compound, symmetry, case, method, remark, result
In-Ga-O in the amorphous phase (In:Ga at. ratio 1:2), -, "O atom (bonded to 2 In and 1 Ga; to 3 In and 1 Ga without the defect; 3.63 Å from the defect) at an O vacancy holding one H (charge +1; as H on metal; the missing O was bonded to 2 In and 1 Ga; nearest metals Ga at 1.9 Å, In at 2.2 Å, In at 2.4 Å, Ga at 3.0 Å and Ga at 3.4 Å)", r2SCAN meta-GGA, "not checked against measurements; a learned potential made the glass; without the cell's charged background, about 0.2 eV higher per unit of positive charge; with the core hole its sign may differ", initial-state O 1s binding-energy shift (relative to its element's mean in the defect-free film) -0.85 eV; initial-state O 1s binding-energy shift (relative to the same atom without the defect) -0.47 eV
wurtzite BeO, P6_3mc, "substitutional Zn on the Be site (Zn_Be), neutral defects, 1 × 10²⁰ cm⁻³, directionally averaged", r2SCAN + T-matrix and Boltzmann transport, this method missed its lab check, reduction of the lattice thermal conductivity at 300 K 52 %; added thermal resistivity at 300 K 3.0 m K/kW
the reaction Rh(MeCp)(chd)* → Rh(cyclo[C(CH2)CHCHCHCH])(chd)* + H* on Rh(211), -, "chd: 1,3-cyclohexadiene", r2SCAN+rVV10//rev-vdW-DF2, this method puts whole depositions too far uphill; a bond is so stretched that an adsorbate may be little more than its pieces; the slab's lower magnetic state isn't used, reaction energy (each species adsorbed separately) -1.79 eV
low-density a-InGaZnO4 model with ρ = 4.75 g·cm⁻³, -, "Ga atom (neighbours O at 1.82, 1.85, 1.89 and 1.90 Å; nearest metal In at 3.02 Å; 4.72 Å from the defect) at an O vacancy (charge +1; the missing O was bonded to 2 In and 1 Zn; nearest metals In at 2.1 Å, Zn at 2.5 Å, In at 2.5 Å, Ga at 3.1 Å and Ga at 3.6 Å)", r2SCAN meta-GGA, a learned potential made the glass; this form is never the stable one in HSE06, net s spin on the atom (in its PAW sphere) 0.003 electrons; net p spin on the atom (in its PAW sphere) 0.002 electrons; net d spin on the atom (in its PAW sphere) 0.001 electrons
amorphous oxide with a metal composition of In:Ga:Zn = 5:1:3, -, "O atom (bonded to 1 In, 1 Ga and 2 Zn; to 1 Ga and 2 Zn without the defect; 3.39 Å from the defect) at interstitial H (charge -1; as a hydroxyl; nearest metals Zn at 2.5 Å, Zn at 2.6 Å, Zn at 2.6 Å, In at 2.9 Å and In at 2.9 Å)", r2SCAN meta-GGA, "such values missed their lab check; a learned potential made the glass; metals trap two of the electrons, and in HSE06 such forms are almost never as stable as charge +1; includes a lasting rearrangement of the glass", quadrupole coupling C_Q of ¹⁷O 2.55 MHz; field-gradient asymmetry η 0.38
"silanol-terminated SiO2 (α-cristobalite, (101) face) with 4.9 single ≡Si–OH sites per nm²", -, "C atom (in C4H11NSi; bonded to 2 H and Si) of the adsorbed product of the step O-SiMe2(NMe2)* + H → O-SiMe(NMe2)(CH2)* + H2 (earlier: SiMe2(NMe2)2 binds at O-H and loses NMe2 as HNMe2), coverage 0.61 × 10¹⁴ cm⁻²", r2SCAN ΔSCF on r2SCAN+rVV10 geometries, "not checked against measurements; the product may have lower forms; less sure, as electrons probably drifted into a level that the hole pulls down; about the mean of a spin-split line", core-level C 1s binding-energy shift (relative to C bonded to 3 H and Si in gaseous SiMe2(NMe2)2) 1.08 eV; final-state (screening) part of the C 1s shift (relative to C bonded to 3 H and Si in gaseous SiMe2(NMe2)2) -0.37 eV
amorphous oxide with a metal composition of In:Ga:Zn = 1:1:2, -, "In atom (bonded to 6 O at 2.03 to 2.44 Å), quenched structure 5, no defects", r2SCAN meta-GGA, "such values missed their lab check, which had only other elements; a learned potential made the glass", quadrupole coupling C_Q of ¹¹⁵In 319 MHz; field-gradient asymmetry η 0.72
gas-phase reaction Ag(NH2) → Ag + NH2, -, -, CCSD(T)//PBE0-D3(BJ), not checked against measurements, bond dissociation enthalpy at 298 K 183.8 kJ/mol